Calculated properties

r2SCAN gives an O atom (neighbours Ga at 1.89 Å (which has 4 O), Ga at 2.00 Å (5 O), Ga at 2.01 Å (4 O), In at 2.43 Å (6 O); 2.69 Å from the defect) at an O vacancy holding one H (charge 0; as H on metal; the missing O was bonded to 2 Ga; nearest metals Ga at 1.7 Å, Ga at 2.1 Å, Ga at 2.7 Å, Zn at 2.8 Å and Zn at 3.1 Å) in amorphous In-Ga-Zn-O (In:Ga:Zn = 1:4:1) (remark: not checked against measurements; a learned potential made the glass; it may ionize in a larger cell; this form is never the stable one in HSE06) a ¹⁷O isotropic hyperfine coupling constant of -82.4 MHz, a smallest-magnitude principal component of the oxygen-17 hyperfine interaction of -75.1 MHz, a ¹⁷O hyperfine coupling Ayy (intermediate-magnitude principal value) of -75.1 MHz and a ¹⁷O HFC tensor principal value of greatest magnitude of -97.0 MHz.
HSE06 on r²SCAN geometries gives an O atom (neighbours Ga at 1.85 Å (which has 3 O), Ga at 1.87 Å (4 O), Zn at 1.94 Å (4 O); 2.4 Å from the defect) at an O vacancy with one H 3.2 Å away (charge 0; as H on metal; the missing O was bonded to 2 Ga and 1 Zn; the metals nearest to the vacant site are Ga at 1.6 Å, Zn at 1.7 Å, Zn at 2.6 Å, Ga at 3.1 Å and Ga at 3.2 Å) in Ga-Zn-O in the amorphous phase (Ga:Zn at. ratio 1:1) (remark: not checked against measurements; a learned potential made the glass; this form is never the stable one in HSE06) a ¹⁷O isotropic hyperfine coupling constant of -17.4 MHz, a smallest-magnitude principal component of the oxygen-17 hyperfine interaction of -9.5 MHz, a ¹⁷O hyperfine coupling Ayy (intermediate-magnitude principal value) of -9.9 MHz and a ¹⁷O HFC tensor principal value of greatest magnitude of -32.8 MHz.
HSE06 on r²SCAN geometries gives an O atom (neighbours Ga at 1.86 Å (which has 3 O), Zn at 1.93 Å (5 O), Zn at 1.99 Å (4 O); 3.92 Å from the defect) at an O vacancy holding one H (charge 0; as H on metal; the missing O was bonded to 2 Ga and 2 Zn; nearest metals Ga at 1.8 Å, Ga at 2.1 Å, Zn at 2.5 Å, Zn at 2.9 Å and Zn at 2.9 Å) in amorphous In-Ga-Zn-O (In:Ga:Zn = 1:3:6) (remark: not checked against measurements; a learned potential made the glass; this form is never the stable one in HSE06) a ¹⁷O isotropic hyperfine coupling constant of -64.0 MHz, a smallest-magnitude principal component of the oxygen-17 hyperfine interaction of -49.2 MHz, a ¹⁷O hyperfine coupling Ayy (intermediate-magnitude principal value) of -49.4 MHz and a ¹⁷O HFC tensor principal value of greatest magnitude of -93.3 MHz.
HSE06 on r²SCAN geometries gives an O atom (neighbours Ga at 2.07 Å (which has 5 O), In at 2.17 Å (6 O), In at 2.20 Å (6 O), In at 2.34 Å (4 O); 4.18 Å from the defect) at an O vacancy holding one H (charge 0; as H on metal; the missing O was bonded to 1 In and 2 Ga; nearest metals In at 2.1 Å, Ga at 2.1 Å, Ga at 2.2 Å, Ga at 3.1 Å and In at 3.4 Å) in In-Ga-O in the amorphous phase (In:Ga at. ratio 1:1) (remark: not checked against measurements; a learned potential made the glass; this form is never the stable one in HSE06) a ¹⁷O isotropic hyperfine coupling constant of -85.0 MHz, a smallest-magnitude principal component of the oxygen-17 hyperfine interaction of -74.0 MHz, a ¹⁷O hyperfine coupling Ayy (intermediate-magnitude principal value) of -74.0 MHz and a ¹⁷O HFC tensor principal value of greatest magnitude of -107 MHz.
LAK on r²SCAN geometries gives an O atom (neighbours Ga at 1.87 Å (which has 4 O), Ga at 1.89 Å (4 O), In at 2.17 Å (4 O); 6.4 Å from the defect) at an O vacancy holding one H (charge 0; as H on metal; the missing O was bonded to 1 In and 2 Ga; nearest metals Ga at 1.9 Å, In at 2.2 Å, Ga at 2.3 Å, Ga at 3.1 Å and Ga at 3.5 Å) in In-Ga-O in the amorphous phase (In:Ga at. ratio 1:5) (remark: not checked against measurements; a learned potential made the glass; this form is never the stable one in HSE06) a ¹⁷O isotropic hyperfine coupling constant of -65.4 MHz, a smallest-magnitude principal component of the oxygen-17 hyperfine interaction of -56.3 MHz, a ¹⁷O hyperfine coupling Ayy (intermediate-magnitude principal value) of -56.4 MHz and a ¹⁷O HFC tensor principal value of greatest magnitude of -83.5 MHz.
HSE06 on r²SCAN geometries gives an O atom (neighbours Zn at 1.95 Å (which has 5 O), Zn at 1.97 Å (4 O), Zn at 2.00 Å (5 O), In at 2.14 Å (6 O); 3.02 Å from the defect) at an O vacancy with one H 2.7 Å away (charge 0; as H on metal; the missing O was bonded to 1 In and 3 Zn; the metals nearest to the vacant site are Zn at 1.8 Å, Zn at 1.9 Å, Zn at 1.9 Å, In at 2.6 Å and In at 2.9 Å) in In-Zn-O in the amorphous phase (In:Zn at. ratio 1:2) (remark: not checked against measurements; a learned potential made the glass; it may ionize in a larger cell; this form is never the stable one in HSE06) a ¹⁷O isotropic hyperfine coupling constant of -33.7 MHz, a smallest-magnitude principal component of the oxygen-17 hyperfine interaction of -27.0 MHz, a ¹⁷O hyperfine coupling Ayy (intermediate-magnitude principal value) of -27.1 MHz and a ¹⁷O HFC tensor principal value of greatest magnitude of -47.1 MHz.
HSE06 on r²SCAN geometries predicts that an O atom (neighbours Zn at 1.88 Å (which has 3 O), Zn at 1.92 Å (4 O), Zn at 1.98 Å (4 O); 3.53 Å from the defect) at an O vacancy holding one H (charge 0; as H on metal; the missing O was bonded to 1 In and 3 Zn; nearest metals Zn at 1.6 Å, In at 2.1 Å, Zn at 2.1 Å, Zn at 2.1 Å and Zn at 3.1 Å) in amorphous In-Zn oxide (In:Zn = 1:3) (remark: not checked against measurements; a learned potential made the glass; it may ionize in a larger cell; this form is never the stable one in HSE06) has a ¹⁷O isotropic hyperfine coupling constant of -29.9 MHz, a smallest-magnitude principal component of the oxygen-17 hyperfine interaction of -20.3 MHz, a ¹⁷O hyperfine coupling Ayy (intermediate-magnitude principal value) of -20.7 MHz and a ¹⁷O HFC tensor principal value of greatest magnitude of -48.6 MHz.
LAK on r²SCAN geometries gives an O atom (neighbours Ga at 1.89 Å (which has 3 O), Zn at 1.94 Å (4 O), Zn at 2.08 Å (4 O), Zn at 2.18 Å (4 O); 3.07 Å from the defect) at an O vacancy holding one H (charge 0; as H on metal; the missing O was bonded to 2 Ga and 1 Zn; nearest metals Ga at 1.8 Å, Ga at 1.8 Å, Zn at 1.9 Å, Zn at 3.3 Å and Zn at 3.4 Å) in Ga-Zn-O in the amorphous phase (Ga:Zn at. ratio 1:5) (remark: not checked against measurements; a learned potential made the glass; it may ionize in a larger cell; this form is never the stable one in HSE06) a ¹⁷O isotropic hyperfine coupling constant of -61.3 MHz, a smallest-magnitude principal component of the oxygen-17 hyperfine interaction of -50.7 MHz, a ¹⁷O hyperfine coupling Ayy (intermediate-magnitude principal value) of -50.9 MHz and a ¹⁷O HFC tensor principal value of greatest magnitude of -82.4 MHz.
HSE06 on r²SCAN geometries predicts that an O atom (neighbours Ga at 1.87 Å (which has 4 O), Zn at 1.98 Å (4 O), In at 2.12 Å (4 O), Zn at 2.20 Å (5 O); 3.85 Å from the defect) at an O vacancy holding one H (charge 0; as H on metal; the missing O was bonded to 2 In and 2 Zn; nearest metals In at 2.0 Å, Zn at 2.1 Å, In at 2.2 Å, Zn at 2.2 Å and Zn at 3.5 Å) in amorphous In-Ga-Zn oxide (In:Ga:Zn = 1:1:2) (remark: not checked against measurements; a learned potential made the glass; this form is never the stable one in HSE06) has a ¹⁷O isotropic hyperfine coupling constant of -61.6 MHz, a smallest-magnitude principal component of the oxygen-17 hyperfine interaction of -50.9 MHz, a ¹⁷O hyperfine coupling Ayy (intermediate-magnitude principal value) of -51.1 MHz and a ¹⁷O HFC tensor principal value of greatest magnitude of -83.0 MHz.
r2SCAN predicts that an O atom (neighbours Zn at 1.89 Å (which has 3 O), Zn at 1.93 Å (4 O), Zn at 2.06 Å (5 O), Zn at 2.14 Å (5 O); 2.22 Å from the defect) at an O vacancy with one H 3.5 Å away (charge 0; as H on metal; the missing O was bonded to 1 Ga and 3 Zn; the metals nearest to the vacant site are Zn at 1.6 Å, Zn at 2.0 Å, Zn at 2.0 Å, Zn at 2.2 Å and Zn at 3.2 Å) in amorphous In-Ga-Zn oxide (In:Ga:Zn = 2:1:3) (remark: not checked against measurements; a learned potential made the glass; this form is never the stable one in HSE06) has a ¹⁷O isotropic hyperfine coupling constant of -28.6 MHz, a smallest-magnitude principal component of the oxygen-17 hyperfine interaction of -19.3 MHz, a ¹⁷O hyperfine coupling Ayy (intermediate-magnitude principal value) of -19.6 MHz and a ¹⁷O HFC tensor principal value of greatest magnitude of -47.0 MHz.
LAK on r²SCAN geometries gives an O atom (neighbours Ga at 1.81 Å (which has 3 O), In at 2.12 Å (6 O), In at 2.25 Å (5 O); 3.59 Å from the defect) at an O vacancy (charge +1; the missing O was bonded to 2 In, 1 Ga and 1 Zn; nearest metals Zn at 1.9 Å, Ga at 2.0 Å, In at 2.5 Å, In at 2.7 Å and Ga at 3.2 Å) in amorphous In-Ga-Zn oxide (In:Ga:Zn = 4:1:1) (remark: not checked against measurements; a learned potential made the glass; the structure isn't a minimum in HSE06; this form is never the stable one in HSE06) a ¹⁷O isotropic hyperfine coupling constant of -33.2 MHz, a smallest-magnitude principal component of the oxygen-17 hyperfine interaction of -18.0 MHz, a ¹⁷O hyperfine coupling Ayy (intermediate-magnitude principal value) of -18.8 MHz and a ¹⁷O HFC tensor principal value of greatest magnitude of -62.8 MHz.
HSE06 on r²SCAN geometries gives an O atom (neighbours Zn at 2.07 Å (which has 5 O), In at 2.09 Å (4 O), In at 2.12 Å (5 O), Zn at 2.13 Å (4 O); 2.48 Å from the defect) at an O vacancy holding one H (charge 0; as H on metal; the missing O was bonded to 2 In and 1 Zn; nearest metals In at 2.0 Å, In at 2.0 Å, Zn at 2.2 Å, Ga at 2.9 Å and Ga at 3.0 Å) in InGaZnO₄ (amorphous) (remark: not checked against measurements; a learned potential made the glass; it may ionize in a larger cell; this form is never the stable one in HSE06) a ¹⁷O isotropic hyperfine coupling constant of -29.0 MHz, a smallest-magnitude principal component of the oxygen-17 hyperfine interaction of -18.4 MHz, a ¹⁷O hyperfine coupling Ayy (intermediate-magnitude principal value) of -18.5 MHz and a ¹⁷O HFC tensor principal value of greatest magnitude of -50.1 MHz.
LAK on r²SCAN geometries predicts that an O atom (neighbours Ga at 1.79 Å (which has 4 O), Ga at 1.87 Å (5 O), Ga at 2.02 Å (4 O); 2.72 Å from the defect) at an O vacancy holding one H (charge 0; as H on metal; the missing O was bonded to 3 Ga; nearest metals Ga at 1.5 Å, Ga at 1.7 Å, Ga at 2.7 Å, Ga at 2.8 Å and Ga at 3.4 Å) in Ga₂O₃ (amorphous) (remark: not checked against measurements; a learned potential made the glass; this form is never the stable one in HSE06) has a ¹⁷O isotropic hyperfine coupling constant of -52.7 MHz, a smallest-magnitude principal component of the oxygen-17 hyperfine interaction of -43.6 MHz, a ¹⁷O hyperfine coupling Ayy (intermediate-magnitude principal value) of -43.8 MHz and a ¹⁷O HFC tensor principal value of greatest magnitude of -70.9 MHz.
HSE06 on r²SCAN geometries predicts that an O atom (neighbours Ga at 1.87 Å (which has 4 O), Ga at 1.91 Å (4 O), Zn at 1.94 Å (4 O); 2.72 Å from the defect) at an O vacancy holding one H (charge 0; as H on metal; the missing O was bonded to 2 Ga and 1 Zn; nearest metals Ga at 1.6 Å, Zn at 1.8 Å, Ga at 3.0 Å, Zn at 3.3 Å and Ga at 3.4 Å) in Ga-Zn-O in the amorphous phase (Ga:Zn at. ratio 2:1) (remark: not checked against measurements; a learned potential made the glass; this form is never the stable one in HSE06) has a ¹⁷O isotropic hyperfine coupling constant of -115 MHz, a smallest-magnitude principal component of the oxygen-17 hyperfine interaction of -100 MHz, a ¹⁷O hyperfine coupling Ayy (intermediate-magnitude principal value) of -101 MHz and a ¹⁷O HFC tensor principal value of greatest magnitude of -143 MHz.
LAK on r²SCAN geometries gives an O atom (neighbours Ga at 1.86 Å (which has 4 O), Ga at 1.87 Å (3 O), In at 2.35 Å (5 O); 3.45 Å from the defect) at an O vacancy holding one H (charge 0; as H on metal; the missing O was bonded to 3 In; nearest metals In at 2.0 Å, In at 2.1 Å, Ga at 2.4 Å, In at 2.6 Å and Ga at 3.1 Å) in amorphous In-Ga-Zn oxide (In:Ga:Zn = 2:3:1) (remark: not checked against measurements; a learned potential made the glass; it may ionize in a larger cell; this form is never the stable one in HSE06) a ¹⁷O isotropic hyperfine coupling constant of -54.1 MHz, a smallest-magnitude principal component of the oxygen-17 hyperfine interaction of -36.8 MHz, a ¹⁷O hyperfine coupling Ayy (intermediate-magnitude principal value) of -37.4 MHz and a ¹⁷O HFC tensor principal value of greatest magnitude of -88.1 MHz.
LAK on r²SCAN geometries gives an O atom (neighbours Zn at 1.88 Å (which has 3 O), Zn at 1.97 Å (4 O), In at 2.00 Å (4 O); 2.32 Å from the defect) at an O vacancy holding one H (charge 0; as H on metal; the missing O was bonded to 2 In and 1 Zn; nearest metals Zn at 1.9 Å, In at 1.9 Å, In at 2.9 Å, In at 2.9 Å and Ga at 3.2 Å) in amorphous In-Ga-Zn oxide (In:Ga:Zn = 4:2:3) (remark: not checked against measurements; a learned potential made the glass; this form is never the stable one in HSE06) a ¹⁷O isotropic hyperfine coupling constant of -17.3 MHz, a smallest-magnitude principal component of the oxygen-17 hyperfine interaction of -7.3 MHz, a ¹⁷O hyperfine coupling Ayy (intermediate-magnitude principal value) of -7.7 MHz and a ¹⁷O HFC tensor principal value of greatest magnitude of -37.0 MHz.
LAK on r²SCAN geometries predicts that an O atom (neighbours Zn at 1.90 Å (which has 4 O), Zn at 1.95 Å (4 O), Zn at 1.95 Å (3 O), Zn at 2.11 Å (4 O); 3.54 Å from the defect) at an O vacancy (charge +1; the missing O was bonded to 4 Zn; nearest metals Zn at 1.8 Å, Zn at 2.1 Å, Zn at 3.1 Å, Zn at 3.2 Å and In at 3.4 Å) in amorphous In-Ga-Zn oxide (In:Ga:Zn = 1:1:4) (remark: not checked against measurements; a learned potential made the glass; it may ionize in a larger cell; this form is never the stable one in HSE06) has a ¹⁷O isotropic hyperfine coupling constant of -43.8 MHz, a smallest-magnitude principal component of the oxygen-17 hyperfine interaction of -35.3 MHz, a ¹⁷O hyperfine coupling Ayy (intermediate-magnitude principal value) of -35.5 MHz and a ¹⁷O HFC tensor principal value of greatest magnitude of -60.6 MHz.
LAK on r²SCAN geometries predicts that an O atom (neighbours Ga at 1.98 Å (which has 3 O), In at 2.17 Å (5 O), Zn at 2.17 Å (3 O), In at 2.21 Å (6 O); 2.8 Å from the defect) at an O vacancy with one H 3.4 Å away (charge 0; as H on metal; the missing O was bonded to 3 In and 1 Zn; the metals nearest to the vacant site are Ga at 1.7 Å, In at 1.8 Å, In at 2.3 Å, Zn at 2.9 Å and In at 3.6 Å) in amorphous In-Ga-Zn-O (In:Ga:Zn = 2:1:1) (remark: not checked against measurements; a learned potential made the glass; this form is never the stable one in HSE06) has a ¹⁷O isotropic hyperfine coupling constant of -79.0 MHz, a smallest-magnitude principal component of the oxygen-17 hyperfine interaction of -68.0 MHz, a ¹⁷O hyperfine coupling Ayy (intermediate-magnitude principal value) of -68.0 MHz and a ¹⁷O HFC tensor principal value of greatest magnitude of -102 MHz.
r2SCAN gives an O atom (neighbours Zn at 1.96 Å (which has 4 O), Zn at 2.13 Å (4 O), In at 2.17 Å (5 O), In at 2.30 Å (4 O); 2.91 Å from the defect) at an O vacancy with one H 2.4 Å away (charge 0; as H on metal; the missing O was bonded to 2 In and 2 Zn; the metals nearest to the vacant site are In at 1.8 Å, In at 2.0 Å, In at 2.5 Å, Zn at 2.5 Å and Zn at 2.8 Å) in amorphous In-Ga-Zn oxide (In:Ga:Zn = 5:1:6) (remark: not checked against measurements; a learned potential made the glass; it may ionize in a larger cell; this form is never the stable one in HSE06) a ¹⁷O isotropic hyperfine coupling constant of -59.6 MHz, a smallest-magnitude principal component of the oxygen-17 hyperfine interaction of -50.1 MHz, a ¹⁷O hyperfine coupling Ayy (intermediate-magnitude principal value) of -50.3 MHz and a ¹⁷O HFC tensor principal value of greatest magnitude of -78.4 MHz.